Simulation summary

At the GGA-PBEsol level, A-type Y2O3 (P-3m1) shows an a of 3.637 Å and a unit-cell edge length c of 5.785 Å.
At the r²SCAN level, the (001) surface of La2GaN3 (C2/c) (11.9 Å film) shows an ionization potential of 4.0 eV.
According to r²SCAN, an As dopant on a N site in ordered Ti₂Sn₀.₅Si₀.₅N (No. 187) (site fraction 1/8) has an a of 3.130 Å, a unit-cell edge length c of 13.14 Å, an average distance from the dopant site to its 6 nearest neighbors of 2.357 Å and a ΔV_atom/V_atom of 4.951 %.
At the PET-OMat-S (machine-learned potential) level, In4PAsSb2 (Amm2) shows a cell volume per atom of 32 Å^3/atom.
At the GGA-PBEsol level, the (11-20) surface of Y₂ZnGa₃ (No. 156) (d_slab = 6.5 Å) shows a computed bandgap energy of 0.0 eV.
At the r²SCAN level, a Br dopant on a B site in AlB2-type MgB₂ (site fraction 1/48) shows an a of 3.100 Å, a unit-cell edge length c of 3.543 Å, an average distance from the dopant site to its 3 nearest neighbors of 2.224 Å and a ΔV_atom/V_atom of 2.999 %.
According to HISS+SOC, Sn₂PtSe₆ (No. 12) has a computed smallest valence-to-conduction band gap at the same k-point of 1.816 eV.
At the PET-OMat-S (machine-learned potential) level, a K dopant on a Rb site in RbAuTe (No. 194) (site fraction 1/8) shows an energy of substitution of 0.0 eV.
At the TASK level, Cd4SnGeO8 (C2/m) shows a computed largest energy gap near the Fermi level of 1.711 eV and a computed highest occupied to lowest unoccupied eigenvalue gap of 1.711 eV.
At the rSCAN level, the (010) surface of Al4CO4 (Cmc21) (8.6 Å film) shows a computed bandgap energy of 0.8 eV.
At the GGA-PBEsol level, a Sn dopant on an Al site (4-fold site) in La₂ScPt₄Al₃ (No. 21) (site fraction 1/9) shows an a of 6.087 Å, a cell length b of 6.128 Å, a unit-cell edge length c of 10.71 Å, an average distance from the dopant site to its 4 nearest neighbors of 2.777 Å and a ΔV_atom/V_atom of 1.049 %.
At the GGA-PBEsol level, the (010) surface of IrPdSi₂ (No. 11) (d_slab = 10.5 Å) shows a density of states N(E) averaged over approximately E_F ± 0.2 eV of 0.368 states/eV per atom.